Calculated properties

Ta3PdAu2 (space group P4/mmm), on the lattice of Ta3PdPt2 by DFT-r2SCAN → DOS within ~0.2 eV of EF 0.581 states/eV per atom